Simulation summary

Y2O2(CO3) (space group Cmcm)
functional: r²SCAN
mean force-constant self-term for Y: 219 N/m
mean force-constant self-term for C: 914 N/m
mean force-constant self-term for O: 312 N/m

Fe(C4H4N8)(SCN)2·2H2O (space group P-1)
functional: r2SCAN+rVV10
mean force-constant self-term for Fe: 451 N/m
mean force-constant self-term for C: 830 N/m
mean force-constant self-term for O: 573 N/m
mean force-constant self-term for N: 662 N/m
mean force-constant self-term for H: 240 N/m
mean force-constant self-term for S: 217 N/m

Cu2AlBSe4 (space group I-4)
functional: r²SCAN
mean force-constant self-term for Cu: 67 N/m
mean force-constant self-term for Al: 173 N/m
mean force-constant self-term for B: 178 N/m
mean force-constant self-term for Se: 175 N/m

Ca2SiSe4 (space group Ama2)
functional: r2SCAN+rVV10
mean force-constant self-term for Ca: 62 N/m
mean force-constant self-term for Si: 254 N/m
mean force-constant self-term for Se: 118 N/m

barium tungsten oxide-II
functional: r²SCAN
mean force-constant self-term for Ba: 97 N/m
mean force-constant self-term for W: 801 N/m
mean force-constant self-term for O: 246 N/m

sulvanite-type copper tantalum selenide
functional: r²SCAN
mean force-constant self-term for Cu: 75 N/m
mean force-constant self-term for Ta: 366 N/m
mean force-constant self-term for Se: 151 N/m

B2 YbAg
functional: r²SCAN
mean force-constant self-term for Yb: 68 N/m
mean force-constant self-term for Ag: 38 N/m

CuAl (space group Pmma)
functional: r²SCAN
mean force-constant self-term for Cu: 87 N/m
mean force-constant self-term for Al: 126 N/m

LiYbF4 (space group I41/a)
functional: r²SCAN
mean force-constant self-term for Li: 70 N/m
mean force-constant self-term for Yb: 286 N/m
mean force-constant self-term for F: 112 N/m

NiAs-type PtSn (space group P63/mmc)
functional: r²SCAN
mean force-constant self-term for Pt: 146 N/m
mean force-constant self-term for Sn: 128 N/m

Ca3Ni3PdO8 (space group R-3m)
functional: r2SCAN+U
mean force-constant self-term for Ca: 171 N/m
mean force-constant self-term for Ni: 162 N/m
mean force-constant self-term for Pd: 582 N/m
mean force-constant self-term for O: 180 N/m

ZnAl2SeS3 (space group P1)
functional: r²SCAN
mean force-constant self-term for Zn: 103 N/m
mean force-constant self-term for Al: 201 N/m
mean force-constant self-term for Se: 149 N/m
mean force-constant self-term for S: 158 N/m

gold monofluoride (space group P21/m)
functional: r2SCAN+rVV10
mean force-constant self-term for Au: 266 N/m
mean force-constant self-term for F: 103 N/m

TaMnIrAl (space group F-43m)
functional: r²SCAN
mean force-constant self-term for Ta: 293 N/m
mean force-constant self-term for Mn: 207 N/m
mean force-constant self-term for Ir: 281 N/m
mean force-constant self-term for Al: 162 N/m

spinel Y2CdSe4
functional: r2SCAN+rVV10
mean force-constant self-term for Y: 125 N/m
mean force-constant self-term for Cd: 77 N/m
mean force-constant self-term for Se: 101 N/m

dicobalt boride (space group I4/mcm)
functional: r²SCAN
mean force-constant self-term for Co: 216 N/m
mean force-constant self-term for B: 148 N/m

Ba2Cu2O5 (space group Pna21)
functional: r²SCAN
mean force-constant self-term for Ba: 97 N/m
mean force-constant self-term for Cu: 417 N/m
mean force-constant self-term for O: 182 N/m

K2ZnO2 (space group Ibam)
functional: r²SCAN
mean force-constant self-term for K: 48 N/m
mean force-constant self-term for Zn: 177 N/m
mean force-constant self-term for O: 116 N/m

CdZn3Te4 (space group P-43m)
functional: r2SCAN+rVV10
mean force-constant self-term for Cd: 90 N/m
mean force-constant self-term for Zn: 82 N/m
mean force-constant self-term for Te: 120 N/m

K2P3 (space group Fmmm)
functional: r2SCAN+rVV10
mean force-constant self-term for K: 32 N/m
mean force-constant self-term for P: 159 N/m

AgH3C5O3S (space group P-1)
functional: r²SCAN
mean force-constant self-term for Ag: 61 N/m
mean force-constant self-term for H: 232 N/m
mean force-constant self-term for C: 749 N/m
mean force-constant self-term for O: 356 N/m
mean force-constant self-term for S: 1132 N/m

ZnFeSi2O6 (space group C2/c)
functional: r2SCAN+U
mean force-constant self-term for Zn: 198 N/m
mean force-constant self-term for Fe: 165 N/m
mean force-constant self-term for Si: 731 N/m
mean force-constant self-term for O: 329 N/m

spinel tritin tetranitride
functional: r²SCAN
mean force-constant self-term for Sn: 320 N/m
mean force-constant self-term for N: 244 N/m

Y2VO5 (space group C2/c)
functional: r2SCAN+U
mean force-constant self-term for Y: 222 N/m
mean force-constant self-term for V: 508 N/m
mean force-constant self-term for O: 198 N/m

AlMoO(PO4)2 (space group P4/ncc)
functional: r2SCAN+U
mean force-constant self-term for Al: 464 N/m
mean force-constant self-term for Mo: 742 N/m
mean force-constant self-term for P: 1043 N/m
mean force-constant self-term for O: 382 N/m

Nb3O7F (space group Cm)
functional: r²SCAN
mean force-constant self-term for Nb: 494 N/m
mean force-constant self-term for O: 242 N/m
mean force-constant self-term for F: 114 N/m

discandium trisulfide (space group C2/m)
functional: r²SCAN
mean force-constant self-term for Sc: 137 N/m
mean force-constant self-term for S: 120 N/m

BaCo2Ge2 (space group I4/mmm)
functional: r²SCAN
mean force-constant self-term for Ba: 65 N/m
mean force-constant self-term for Co: 144 N/m
mean force-constant self-term for Ge: 147 N/m

eldfellite (sodium ferric sulfate)
functional: r2SCAN+U
mean force-constant self-term for Na: 34 N/m
mean force-constant self-term for Fe: 251 N/m
mean force-constant self-term for S: 1217 N/m
mean force-constant self-term for O: 368 N/m

NbSeI (space group R3m)
functional: r2SCAN+rVV10
mean force-constant self-term for Nb: 230 N/m
mean force-constant self-term for Se: 164 N/m
mean force-constant self-term for I: 83 N/m

low-temperature germanium disulphide (space group Fdd2)
functional: r2SCAN+rVV10
mean force-constant self-term for Ge: 267 N/m
mean force-constant self-term for S: 155 N/m

Ca2CoNbO6 (space group P21/c)
functional: r2SCAN+U
mean force-constant self-term for Ca: 118 N/m
mean force-constant self-term for Co: 438 N/m
mean force-constant self-term for Nb: 487 N/m
mean force-constant self-term for O: 218 N/m